Calculated properties

| Crystal | System | Theory | Remark | Result |
|---|---|---|---|---|
| interstitial O near the interface of Si2N2O on Si(001) | 4.4 Å into the amorphous Si2N2O from interface 1, bonded to 2 Si at charge 0, bonded to 3 Si at charge -2 | TASK | one site in one model; one charge is only metastable; not converged with the cell's size; the same calculation in HSE06 missed its lab check | defect level (-1/-2) above E_V of silicon -0.03 eV |
| interstitial Si near the interface of SiO2 on Si(001) (model 3) | 5.4 Å into Si from interface 1, 4 Si bonds at q = +2, 4 Si bonds at q = -1 | DFT-HSE06 | one site in one model; the defect moves or rebonds away from this site; its depth differs with its charge; this method missed its lab check | defect level (+2/0) above E_V of silicon 0.53 eV; separation of the Si conduction-band bottom from the +2/0 charge-state transition level, E_CBM − ε 0.60 eV; thermodynamic transition level ε(+2/0) relative to the valence band maximum of amorphous SiO2 3.94 eV; trap level (+2/0) below E_C of a-SiO2 3.53 eV |
| a Si dangling bond (backed by two Si and one O) with added S near the interface of HfO2 on Si(001) | 0.5 Å into the Si from interface 1, the upper (001) face of Si against HfO2 | DFT-r2SCAN | one site in one model; a metastable level in HSE06; a lower structure may be missing; the passivant also bonds to other atoms; the defect moves or rebonds away from this site; the same calculation in HSE06 missed its lab check | defect level (+1/0) above E_V of silicon 0.09 eV |